Calculations on LiCaCo2B2 [Cmmm] with DFT-r2SCAN yield a cell volume per atom of 11.9 Å^3/atom.